Computed values

## orthorhombic CsRbSr₂Cl₆ (cesium rubidium strontium chloride) (No. 38), -1% equibiaxial strain in (001)
HSE06@PBE results
calculated minimum direct band gap: 6.639 eV

## orthorhombic WMoRu₅Ir intermetallic (No. 38)
DFT (LDA) results
remark: doubtful: it includes the strain energy of another functional's geometry
ΔHf: -0.1 eV per atom